{"formula": "rhombohedral PbRu2ZrO6", "sg": "No. 146", "case": "neutral Pb vacancy defect, 40-atom supercell, referenced to the pure elements", "xc": "MS-PBEl", "remark": "doubtful: it includes the strain energy of another functional's geometry", "defect formation energy [eV]": 0.27}